First-principles data

| formula | case | functional | remark | reactive adsorption energy from the gas (negative if exothermic) [eV] |
|---|---|---|---|---|
| adsorbed HF on a bare β-Ga2O3 (010) surface | coverage 0.73 per nm², reacted: split into F (on Ga) and H (on O), 1 F-H bond opened | rev-vdW-DF2//r2SCAN+rVV10 | not checked against measurements; the surface is metastable, as it has a lower form | -2.24 |